Computed values

Task: estimate the DFT-LDA result for LiYAuIn [F-43m].
Answer: lowest optical phonon at the zone centre (negative if imaginary) 122.1 cm⁻¹

Q: What does HSE06 hybrid DFT give for Zn$_2$BeCdO$_4$ [I-42m, tetragonal]?
A: The lowest optical phonon at the zone centre (negative if imaginary) is 126.6 cm⁻¹.

Task: estimate the HSE06 hybrid DFT result for GaZn$_2$CuTe$_4$ [I-42m, tetragonal] (biaxially strained by +1.6% in the (100) plane, cell otherwise fixed).
Answer: lowest optical phonon at the zone centre (negative if imaginary) 59.29 cm⁻¹

Q: What does HSE06 hybrid DFT give for HgLi$_2$SiSSe$_3$ [Cm, monoclinic]?
A: The lowest optical phonon at the zone centre (negative if imaginary) is 44.13 cm⁻¹.

Q: What does DFT (PBEsol) give for SnCoCl$_5$F [P1, triclinic] (at a pressure of 0.5 GPa)?
A: The lowest optical phonon at the zone centre (negative if imaginary) is 80.20 cm⁻¹.

Q: What does DFT (PBEsol) give for Cr$_3$Si [Fm-3m, cubic] (under uniaxial strain of +1.6% in the [001] direction, other dimensions fixed)?
A: The lowest optical phonon at the zone centre (negative if imaginary) is 173.8 cm⁻¹.

Q: What does DFT (PBEsol) give for PbGeSi3 [R3m]?
A: The lowest optical phonon at the zone centre (negative if imaginary) is 32.01 cm⁻¹.

Q: What does MACE-MPA-0 (machine-learned potential) give for Sr2ZnO3 [Pnma]?
A: The lowest optical phonon at the zone centre (negative if imaginary) is 54.21 cm⁻¹.

Q: What does DFT (PBEsol) give for SnPbSi [Imm2] (on the lattice of SnGeSi)?
A: The lowest optical phonon at the zone centre (negative if imaginary) is -72.66 cm⁻¹.

Q: What does r2SCAN meta-GGA give for ScSr$_2$O$_3$Cl [P4/nmm, tetragonal]?
A: The lowest optical phonon at the zone centre (negative if imaginary) is 54.82 cm⁻¹, the mean electronic relative permittivity is 3.568, the long-wavelength refractive index (mean over directions) is 1.889 and the birefringence (extraordinary less ordinary index) is -0.010.

Task: estimate the HSE03 result for GaCo$_3$Sc$_2$ [R-3m, rhombohedral] (at a pressure of 10 GPa).
Answer: lowest optical phonon at the zone centre (negative if imaginary) 112.2 cm⁻¹

Task: estimate the HSE06 hybrid DFT result for ScNaTe2 [P-421m] (on the lattice of ScAgTe2).
Answer: lowest optical phonon at the zone centre (negative if imaginary) -69.44 cm⁻¹

Q: What does r2SCAN meta-GGA give for Pb$_2$AgLiI$_6$ [R3, rhombohedral]?
A: The lowest optical phonon at the zone centre (negative if imaginary) is 30.46 cm⁻¹, the mean electronic relative permittivity is 5.503 and the long-wavelength refractive index (mean over directions) is 2.346.

Q: What does BEEF-vdW give for BaCaSbF [P4/nmm]?
A: The lowest optical phonon at the zone centre (negative if imaginary) is 38.13 cm⁻¹.

Task: estimate the PET-OMAD-S (machine-learned potential) result for InAl7N5AsP2 [Pm] (-1% uniaxial strain along [010]).
Answer: lowest optical phonon at the zone centre (negative if imaginary) 52.77 cm⁻¹

Task: estimate the HISS result for PtMo [P4/mmm, tetragonal].
Answer: lowest optical phonon at the zone centre (negative if imaginary) 133.1 cm⁻¹

Q: What does DFT (PBEsol) give for Ga$_4$B$_2$N$_4$AsP [Cm, monoclinic]?
A: The lowest optical phonon at the zone centre (negative if imaginary) is 125.5 cm⁻¹.

Task: estimate the DFT (PBEsol) result for AuCsS [Cmcm, orthorhombic].
Answer: lowest optical phonon at the zone centre (negative if imaginary) 24.20 cm⁻¹, mean electronic relative permittivity 4.599 and long-wavelength refractive index (mean over directions) 2.144

Q: What does HSE06 hybrid DFT give for Ga$_4$LaCa [Imm2, orthorhombic]?
A: The lowest optical phonon at the zone centre (negative if imaginary) is 61.84 cm⁻¹.

Task: estimate the MACE-MPA-0 (machine-learned potential) result for Ga$_2$ScZr$_6$N$_3$ [C2/m, monoclinic].
Answer: lowest optical phonon at the zone centre (negative if imaginary) 63.45 cm⁻¹

Task: estimate the r2SCAN meta-GGA result for Sn$_3$Mg$_2$S$_5$ [R-3m, rhombohedral].
Answer: lowest optical phonon at the zone centre (negative if imaginary) 41.44 cm⁻¹

Task: estimate the DFT (PBEsol) result for Ag5Sn [C2] (-3% biaxial strain in the (100) plane).
Answer: lowest optical phonon at the zone centre (negative if imaginary) 68.94 cm⁻¹

Q: What does HSE06 hybrid DFT give for RbMgInBr6 [P312]?
A: The lowest optical phonon at the zone centre (negative if imaginary) is 42.01 cm⁻¹.

Task: estimate the PET-OMat-S (machine-learned potential) result for Ga$_7$N$_2$P$_2$As$_3$ [R3m, rhombohedral] (biaxially strained by +1.5% in the (0001) plane).
Answer: lowest optical phonon at the zone centre (negative if imaginary) 36.52 cm⁻¹

Q: What does r2SCAN meta-GGA give for Si$_2$CN$_4$ [Aea2, orthorhombic] ([001]–[100] shear strain: +1.5%)?
A: The lowest optical phonon at the zone centre (negative if imaginary) is 98.98 cm⁻¹, the mean electronic relative permittivity is 3.343 and the long-wavelength refractive index (mean over directions) is 1.829.

Task: estimate the SevenNet-0 (machine-learned potential) result for LaTlO3 [P63/mmc].
Answer: lowest optical phonon at the zone centre (negative if imaginary) 40.78 cm⁻¹

Q: What does PET-MAD-S 1.6+D3(BJ) (machine-learned potential) give for CaCs$_2$H$_2$F$_2$ [I4/mmm, tetragonal] (at a pressure of 4 GPa)?
A: The lowest optical phonon at the zone centre (negative if imaginary) is 60.15 cm⁻¹.

Task: estimate the r2SCAN+D3(BJ) result for TiZr$_2$Te$_6$ [P-3m1, trigonal].
Answer: lowest optical phonon at the zone centre (negative if imaginary) 22.07 cm⁻¹

Task: estimate the DFT-LDA result for SrOs2O6 [P-31m] (+1.5% biaxial strain in the (0001) plane, other dimensions held).
Answer: lowest optical phonon at the zone centre (negative if imaginary) 104.5 cm⁻¹

Q: What does HSE06 hybrid DFT give for Zn$_5$CdS$_4$Se$_2$ [P3m1, trigonal]?
A: The lowest optical phonon at the zone centre (negative if imaginary) is 32.79 cm⁻¹.

Q: What does r2SCAN meta-GGA give for LaCuO3 [R-3c] (+2.4% uniaxial strain along [11-20])?
A: The lowest optical phonon at the zone centre (negative if imaginary) is 70.34 cm⁻¹.

Task: estimate the PET-OMat-S (machine-learned potential) result for Mn$_2$YGeSi [I4mm, tetragonal].
Answer: lowest optical phonon at the zone centre (negative if imaginary) 152.5 cm⁻¹